DFT results

ClPZn₂ [I4̄2d]; DFT (r2SCAN); mean refractive index change per unit pressure 9.56 10⁻³ per GPa; maximum stress-optic coefficient 47.09 per TPa; maximum acousto-optical figure of merit n⁶p²/(ρv³) for longitudinal sound waves 9.32 10⁻¹⁵ s³/kg; Brillouin figure (n⁷p²/ρv)_max 334.4 10⁻⁹ m² s/kg
Br₃GeNa [R3̄]; r²SCAN+rVV10; mean refractive index change per unit pressure 120.09 10⁻³ per GPa; maximum stress-optic coefficient 65.47 per TPa; maximum acousto-optical figure of merit n⁶p²/(ρv³) for longitudinal sound waves 333.5 10⁻¹⁵ s³/kg; Brillouin figure (n⁷p²/ρv)_max 3074.8 10⁻⁹ m² s/kg
Mg2SiSe4 [Pnma]; r²SCAN+rVV10; mean refractive index change per unit pressure 9.28 10⁻³ per GPa; maximum stress-optic coefficient 5.4 per TPa; maximum acousto-optical figure of merit n⁶p²/(ρv³) for longitudinal sound waves 3.99 10⁻¹⁵ s³/kg; Brillouin figure (n⁷p²/ρv)_max 180 10⁻⁹ m² s/kg
K₂S₄W [Pnma]; r²SCAN+rVV10; mean refractive index change per unit pressure 63.35 10⁻³ per GPa; maximum stress-optic coefficient 40.06 per TPa; maximum acousto-optical figure of merit n⁶p²/(ρv³) for longitudinal sound waves 161.1 10⁻¹⁵ s³/kg; Brillouin figure (n⁷p²/ρv)_max 1969.6 10⁻⁹ m² s/kg
MgSe₄SiTl₂ [I4̄2m]; r²SCAN+rVV10; mean refractive index change per unit pressure 39.31 10⁻³ per GPa; maximum stress-optic coefficient 53.46 per TPa; maximum acousto-optical figure of merit n⁶p²/(ρv³) for longitudinal sound waves 92.49 10⁻¹⁵ s³/kg; Brillouin figure (n⁷p²/ρv)_max 1148 10⁻⁹ m² s/kg
cubic ZnIn2S4 [Fd-3m]; DFT (r2SCAN); mean refractive index change per unit pressure -4.17 10⁻³ per GPa; maximum stress-optic coefficient 14.17 per TPa; maximum acousto-optical figure of merit n⁶p²/(ρv³) for longitudinal sound waves 3.96 10⁻¹⁵ s³/kg; Brillouin figure (n⁷p²/ρv)_max 9.1 10⁻⁹ m² s/kg
ordered TlI₀.₅Br₀.₅ [R3̄m]; r²SCAN+rVV10; mean refractive index change per unit pressure 74.30 10⁻³ per GPa; maximum stress-optic coefficient 314.19 per TPa; maximum acousto-optical figure of merit n⁶p²/(ρv³) for longitudinal sound waves 453.24 10⁻¹⁵ s³/kg; Brillouin figure (n⁷p²/ρv)_max 4100 10⁻⁹ m² s/kg
KO₆TaW [Ima2]; r²SCAN+rVV10; mean refractive index change per unit pressure 7.67 10⁻³ per GPa; maximum stress-optic coefficient 10.48 per TPa; maximum acousto-optical figure of merit n⁶p²/(ρv³) for longitudinal sound waves 18.6 10⁻¹⁵ s³/kg; Brillouin figure (n⁷p²/ρv)_max 360.9 10⁻⁹ m² s/kg